Computed values

one Pb atom on free-standing monolayer h-BN with a six-atom hole (one ring); rev-vdW-DF2 on r²SCAN+rVV10 geometries (remark: not checked against measurements; leaving the opening costs more); barrier to pass through the sheet from where it lands: 0.06 eV